{"formula": "Li₂IrIn intermetallic", "sg": "F-43m", "xc": "r²SCAN", "Ir 5d PDOS at E_F (states/eV/Ir atom)": 0.46, "In 5s PDOS at E_F (states/eV/In atom)": 0.056, "In 5p PDOS at E_F (states/eV/In atom)": 0.43}
{"formula": "Ag₂Zn intermetallic", "sg": "P-62m", "xc": "r²SCAN", "Ag 4d PDOS at E_F (states/eV/Ag atom)": 0.036, "Zn 3d PDOS at E_F (states/eV/Zn atom)": 0.004}
{"formula": "YSc₂Zn₃ intermetallic", "sg": "P4/mmm", "xc": "r²SCAN", "Y 4d PDOS at E_F (states/eV/Y atom)": 1.35, "Sc 3d PDOS at E_F (states/eV/Sc atom)": 1.32, "Zn 3d PDOS at E_F (states/eV/Zn atom)": 0.022}
{"formula": "iron titanium nitride FeTi₆N₄", "sg": "Cmcm", "xc": "r²SCAN", "Fe 3d PDOS at E_F (states/eV/Fe atom)": 0.73, "Ti 3d PDOS at E_F (states/eV/Ti atom)": 0.57, "N 2p PDOS at E_F (states/eV/N atom)": 0.092}
{"formula": "silver gold silicide Ag₂Au₆Si", "sg": "P-62m", "xc": "r²SCAN", "Ag 4d PDOS at E_F (states/eV/Ag atom)": 0.034, "Au 5d PDOS at E_F (states/eV/Au atom)": 0.072, "Si 3p PDOS at E_F (states/eV/Si atom)": 0.27}
{"formula": "In2SnSbTe4", "sg": "P2/m", "xc": "r²SCAN+rVV10", "In 5s PDOS at E_F (states/eV/In atom)": 0.34, "In 5p PDOS at E_F (states/eV/In atom)": 0.12, "Sn 5s PDOS at E_F (states/eV/Sn atom)": 0.099, "Sn 5p PDOS at E_F (states/eV/Sn atom)": 0.29, "Sb 5s PDOS at E_F (states/eV/Sb atom)": 0.025, "Sb 5p PDOS at E_F (states/eV/Sb atom)": 0.30}
{"formula": "CoPt intermetallic", "sg": "P4/nmm", "xc": "r²SCAN", "Co 3d PDOS at E_F (states/eV/Co atom)": 1.03, "Pt 5d PDOS at E_F (states/eV/Pt atom)": 0.47}
{"formula": "silver arsenide Ag₅As", "sg": "Amm2", "xc": "r²SCAN", "Ag 4d PDOS at E_F (states/eV/Ag atom)": 0.040, "As 4s PDOS at E_F (states/eV/As atom)": 0.044, "As 4p PDOS at E_F (states/eV/As atom)": 0.49}
{"formula": "BiLa₆As₂S₃", "sg": "C2/m", "xc": "r²SCAN+rVV10", "S 3p PDOS at E_F (states/eV/S atom)": 0.047}
{"formula": "Cu₂GeSiAs₄", "sg": "I-4", "xc": "r²SCAN", "Cu 3d PDOS at E_F (states/eV/Cu atom)": 0.39, "Ge 4s PDOS at E_F (states/eV/Ge atom)": 0.022, "Ge 4p PDOS at E_F (states/eV/Ge atom)": 0.17, "Si 3p PDOS at E_F (states/eV/Si atom)": 0.11, "As 4s PDOS at E_F (states/eV/As atom)": 0.027, "As 4p PDOS at E_F (states/eV/As atom)": 0.68}
{"formula": "Ba2GaSi", "sg": "P21/m", "xc": "r²SCAN", "Ba 5d PDOS at E_F (states/eV/Ba atom)": 0.55, "Ga 4s PDOS at E_F (states/eV/Ga atom)": 0.010, "Ga 4p PDOS at E_F (states/eV/Ga atom)": 0.59, "Si 3p PDOS at E_F (states/eV/Si atom)": 0.19}
{"formula": "Fe₂Ni₉Au intermetallic", "sg": "P4/mmm", "xc": "r²SCAN", "Fe 3d PDOS at E_F (states/eV/Fe atom)": 0.25, "Ni 3d PDOS at E_F (states/eV/Ni atom)": 0.66, "Au 5d PDOS at E_F (states/eV/Au atom)": 0.18}
{"formula": "Hf₅Co₄Ru intermetallic", "sg": "P4/mmm", "xc": "r²SCAN", "Hf 5d PDOS at E_F (states/eV/Hf atom)": 0.43, "Co 3d PDOS at E_F (states/eV/Co atom)": 0.15, "Ru 4d PDOS at E_F (states/eV/Ru atom)": 0.18}
{"formula": "titanium copper nitride Ti₂CuN", "sg": "Cmcm", "xc": "r²SCAN", "Ti 3d PDOS at E_F (states/eV/Ti atom)": 0.69, "Cu 3d PDOS at E_F (states/eV/Cu atom)": 0.091, "N 2p PDOS at E_F (states/eV/N atom)": 0.051}
{"formula": "ErMn₁₂ intermetallic", "sg": "I-4m2", "xc": "r²SCAN", "Er 5d PDOS at E_F (states/eV/Er atom)": 0.47, "Mn 3d PDOS at E_F (states/eV/Mn atom)": 0.26}
{"formula": "Ba3AuAs", "sg": "C2/m", "xc": "r²SCAN+rVV10", "Ba 5d PDOS at E_F (states/eV/Ba atom)": 0.64, "Au 5d PDOS at E_F (states/eV/Au atom)": 0.022, "As 4s PDOS at E_F (states/eV/As atom)": 0.016, "As 4p PDOS at E_F (states/eV/As atom)": 0.25}
{"formula": "yttrium zirconium iron silicide YZrFe₄Si₄", "sg": "P4/mmm", "xc": "r²SCAN", "Y 4d PDOS at E_F (states/eV/Y atom)": 0.38, "Zr 4d PDOS at E_F (states/eV/Zr atom)": 0.43, "Fe 3d PDOS at E_F (states/eV/Fe atom)": 0.48, "Si 3p PDOS at E_F (states/eV/Si atom)": 0.11}
{"formula": "FePt₆Al intermetallic", "sg": "P4/mmm", "xc": "r²SCAN", "Fe 3d PDOS at E_F (states/eV/Fe atom)": 0.26, "Pt 5d PDOS at E_F (states/eV/Pt atom)": 0.76, "Al 3p PDOS at E_F (states/eV/Al atom)": 0.12}
{"formula": "YNi2Ga", "sg": "Pmma", "xc": "r²SCAN", "Y 4d PDOS at E_F (states/eV/Y atom)": 0.43, "Ni 3d PDOS at E_F (states/eV/Ni atom)": 0.48, "Ga 4s PDOS at E_F (states/eV/Ga atom)": 0.033, "Ga 4p PDOS at E_F (states/eV/Ga atom)": 0.33}
{"formula": "ordered Hf₀.₅Ti₁.₅As", "sg": "I4mm", "xc": "r²SCAN", "Hf 5d PDOS at E_F (states/eV/Hf atom)": 0.35, "Ti 3d PDOS at E_F (states/eV/Ti atom)": 0.79, "As 4s PDOS at E_F (states/eV/As atom)": 0.004, "As 4p PDOS at E_F (states/eV/As atom)": 0.048}
{"formula": "tungsten molybdenum boride WMoB", "sg": "Fmmm", "xc": "r²SCAN", "W 5d PDOS at E_F (states/eV/W atom)": 0.75, "Mo 4d PDOS at E_F (states/eV/Mo atom)": 0.88, "B 2p PDOS at E_F (states/eV/B atom)": 0.099}
{"formula": "Mg₃InGa₇ intermetallic", "sg": "Cmcm", "xc": "r²SCAN", "In 5s PDOS at E_F (states/eV/In atom)": 0.10, "In 5p PDOS at E_F (states/eV/In atom)": 0.37, "Ga 4s PDOS at E_F (states/eV/Ga atom)": 0.073, "Ga 4p PDOS at E_F (states/eV/Ga atom)": 0.25}
{"formula": "zinc tantalum sulfide Zn₃Ta₁₄S₂₄", "sg": "P1", "xc": "r²SCAN", "Zn 3d PDOS at E_F (states/eV/Zn atom)": 0.001, "Ta 5d PDOS at E_F (states/eV/Ta atom)": 0.10, "S 3p PDOS at E_F (states/eV/S atom)": 0.011}
{"formula": "vanadium oxide V₆O₁₁", "sg": "Cmcm", "xc": "r²SCAN+U", "V 3d PDOS at E_F (states/eV/V atom)": 0.065, "O 2p PDOS at E_F (states/eV/O atom)": 0.009}